Computed values

crystal	space group	system	functional	remark	surface energy σ [J/m^2]
Co3 Ni3 W2(10-10) surface	#155	5.8 Å thick film	hybrid DFT (HSE06)	doubtful: it includes the strain energy of another functional's geometry	1.34
Cu1 La3 Pt1(010) surface	#12	8.1 Å thick film	SG4	doubtful: it includes the strain energy of another functional's geometry	1.10